DFT results

Formula  System  Method  Remark  Log10 of the reaction probability per collision from the gas (300 °C, if the layer doesn't block it)
(CH3)2NNH2* → N(CH3)2* + NH2* on PF3-precovered Ru(0001) (2.9 PF3/nm²)  supercell area of 1.02 nm²  harmonic transition-state theory on rev-vdW-DF2  this method missed its lab check on clean surfaces' barriers; any barrier to entering the layer is left out; may be too fast, as any rise to the separated fragments isn't counted  0.0